Q: What does MS2 give for monoclinic SnGeSi4O12 (C2) (remark: doubtful: it includes the strain energy of another functional's geometry)?
A: The energy of formation is -2.45 eV/atom.

Q: What does rev-vdW-DF2 give for rhombohedral AgBiPCl (R3m)?
A: The energy of formation is -0.25 eV/atom.

Q: What does LDA give for tetragonal AlGaAs2 (P-4m2) (remark: doubtful: it includes the strain energy of another functional's geometry)?
A: The energy of formation is -0.40 eV/atom.

Task: estimate the GGA-PBEsol result for tetragonal lanthanum copper oxysulfide (LaCuOS) (P4/nmm).
Answer: energy of formation -2.14 eV/atom

Task: estimate the r²SCAN result for Nb2Cd3P4 (P-43m).
Answer: energy of formation -0.09 eV/atom

Q: What does GGA-PBEsol give for MoSi2-type Hf2Cu (I4/mmm) (remark: doubtful: it includes the strain energy of another functional's geometry)?
A: The energy of formation is -0.16 eV/atom.

Q: What does GGA-PBE give for rhombohedral Co2CrFe3O8 (R-3m) (remark: not the ground state)?
A: The energy of formation is -1.24 eV/atom.

Task: estimate the r2SCAN+D3(BJ) result for an atomically thin sheet of monoclinic WMoS3Te (Pm) (1-layer).
Answer: energy of formation -0.70 eV/atom